surface-bound Rh(c-CH2CH2CHCHCH2CHCHCH) on Rh (100) / rev-vdW-DF2 / shortest bond from adsorbate Rh to surface Rh: 2.55 Å / shortest C-Rh distance (adsorbate C, surface Rh): 2.11 Å / d_max(C-C) within the adsorbate: 1.54 Å / maximum Rh–C bond distance in the adsorbate: 2.17 Å